Simulation summary

Q: What does HSE give for interstitial N in α-quartz SiO2 (P3221) (net spin 0 μB at charge +1 and 1 μB at charge 0) (remark: such barriers missed their lab check, and real ones can be far lower)?
A: The Marcus-theory energy barrier to electron capture, initial charge +1 is 2.44 eV, the classical activation energy for hole capture at charge 0, from the CC diagram is 0.12 eV and the hole capture barrier from Marcus theory (initial charge state 0) is 0.08 eV.

Q: What does rev-vdW-DF2 give for Ti(CH3NCH2)(N(CH3)2)Cl2 adsorbed on Al-terminated γ-TiAl(110)?
A: The shortest Ti(adsorbate)–Ti(surface) bond length is 2.75 Å, the nearest surface Al distance from adsorbate Ti is 2.88 Å, the nearest surface Al distance from adsorbate C is 2.09 Å, the nearest surface Ti distance from adsorbate C is 2.55 Å, the nearest surface Ti distance from adsorbate H is 2.07 Å and the nearest surface Al distance from adsorbate N is 1.95 Å.

Task: estimate the ωB97M-V//ωB97X-D3(BJ) result for the gas-phase dissociation TaCl4(NC4H8)⁺ → TaCl3(NC4H8) + Cl⁺ (ligand: pyrrolidino) (remark: not checked against measurements).
Answer: dissociation energy at 0 K 8.48 eV

Task: estimate the r2SCAN+rVV10 result for a single HCl molecule on freestanding monolayer h-BN with a pore formed by removing one N atom and its three neighbors and replacing the 6 edge atoms with O (TS geometry for crossing the membrane).
Answer: Cl-H bond length in the molecule 1.275 Å, hole enlargement (displacement away from the guest in the sheet plane, averaged over the nearest atoms) 0.08 Å, largest sheet-atom displacement 0.65 Å, host-sheet strain energy E<sub>strain</sub> 0.60 eV and M<sub>tot</sub> (spin) 0.00 Bohr magnetons

Task: estimate the ωB97M-V//ωB97X-D3(BJ) result for GaH⁻ formation by electron attachment to gas-phase GaHI with loss of a neutral iodine atom (remark: not checked against measurements).
Answer: reaction threshold energy from thermochemistry at 0 K 1.52 eV

Task: estimate the r²SCAN result for an In atom (bonded to 5 O; to 4 O without the defect; 3.27 Å from the defect) at an O vacancy (charge 0; the missing O was bonded to 3 In and 1 Zn; nearest metals In at 1.5 Å, In at 2.0 Å, Zn at 2.8 Å, In at 2.8 Å and In at 3.3 Å) in amorphous InGaZnO4 of low density (5.24 g/cm³) (remark: such values missed their lab check, which had only other elements; a learned potential made the glass).
Answer: indium-115 quadrupolar coupling C_Q 212 MHz and η<sub>Q</sub> 0.75

Task: estimate the RPBE//rev-vdW-DF2 result for CH<sub>3</sub>CC adsorbed on (10-11)-oriented ε-TaN terminated by nitrogen atoms (remark: the same calculation in rev-vdW-DF2 missed its lab check).
Answer: formation energy referenced to gas-phase CH<sub>4</sub> and H<sub>2</sub> 3.33 eV

Q: What does rev-vdW-DF2 give for the loss of one O atom from adsorbed HCOOH to the Rh(111) surface, leaving CHOH* and O*, at a CO precoverage of 9.9 per nm² (lateral cell area: 1.01 nm²) (remark: this method missed its lab check on clean surfaces' barriers; the barrier may be too high, as the path starts above the reactants' lowest state)?
A: The activation barrier relative to the adsorbed reactant is 1.98 eV, the reverse activation energy relative to the separately adsorbed products is 0.89 eV and the apparent activation barrier, referenced to the gas-phase reactant is 1.09 eV.